{"formula": "Na6MnO4", "sg": "P63mc, no. 186", "xc": "PET-OMat-S (machine-learned potential)", "lowest ω_opt(Γ) (< 0 if imaginary) [1/cm]": 74.58}
{"formula": "Ta2VN3", "sg": "P-6", "xc": "optB88-vdW", "DOS within ~0.2 eV of E_F [states/eV per atom]": 0.185}